First-principles data

r²SCAN predicts that the Ti-Nb-Ru-Al compound TiNb2Ru4Al (space group R3m, No. 160) (R3m site ordering, fraction of unlike pairs = 25%) has a ρ_calc of 9.312 g/cc, an average nearest-neighbour interatomic distance of 2.645 angstrom, a lattice constant a of 4.367 angstrom and a lattice constant c of 43.07 angstrom.
HSE predicts that Mg2PbHg4Se7 (space group R3m) (at 2 GPa) has a calculated energy band gap of 0.8 eV.
Hartree-Fock gives cubic perovskite NiTlF3 (-2% (110) biaxial strain) a magnetic moment per atom of 0.0 μB per atom. As measured, unstrained NiTlF3 (6H, P63/mmc) has a saturation moment per atom of 0.084 μB (77 K).
r²SCAN gives half-Heusler CuMgSb (+3% (001) biaxial strain) a lowest ω_opt(Γ) (< 0 if imaginary) of 146.3 1/cm.
GGA-PBEsol predicts that the Mn-Ag compound Mn3Ag5 (space group P2/m, No. 10) has a N(E) within ~0.4 eV of EF of 0.743 states/eV per atom, a G_VRH of 36.01 GPa, a Hill-averaged Young's modulus of 97.45 GPa, a largest atomic spin magnetic moment of 3.986 Bohr magnetons, a Voigt-Reuss-Hill Poisson ratio ν_VRH of 0.353 and a longitudinal wave speed cL in a polycrystal of 4.132 km/s.
r²SCAN gives the Ti-Fe-Co-In compound Ti8FeCo3In4 (space group P1, No. 1) (at a pressure of 8 GPa) a lattice constant a of 6.056 angstrom, a length of lattice vector b of 6.276 angstrom, a lattice constant c of 7.474 angstrom, a ρ_calc of 7.120 g/cc, an average nearest-neighbour interatomic distance of 2.417 angstrom and a minimum distance from In to its nearest neighbors of 2.643 angstrom.
r²SCAN predicts that the La-Au-Cu-Pt compound La2Au2CuPt3 (space group Cm, No. 8) (-1.2% (001) biaxial strain) has an E_strain of 2.704 meV per atom and a ⟨σ∥⟩ (tension positive) of -1.682 GPa.
r²SCAN predicts that the Lu-Pd-Al compound LuPd5Al4 (space group P4/mmm, No. 123) (remark: doubtful) has a N(E) within ~0.2 eV of EF of 0.361 states/eV per atom.
r²SCAN gives the Mn-Fe-Ni-Ga compound MnFeNi4Ga2 (space group P4/mmm, No. 123) a N(E) within ~0.2 eV of EF of 0.410 states/eV per atom, a spin polarization P close to the Fermi level of -18.27 % and a largest atomic spin magnetic moment of 3.735 Bohr magnetons.
r²SCAN+SOC predicts that HfGeW2Si2 (space group Amm2) has a N(E) within ~0.2 eV of EF of 0.413 states/eV per atom.
HSE06+D3 predicts that GeH2Br2 (space group C2/c) has a calculated energy band gap of 5.4 eV.
r²SCAN predicts that monoclinic NbFeO4 (space group P2/c, No. 13) has a harmonic mean of the directional hole effective masses of 1.633 m_e and a largest atomic spin magnetic moment of 4.127 Bohr magnetons.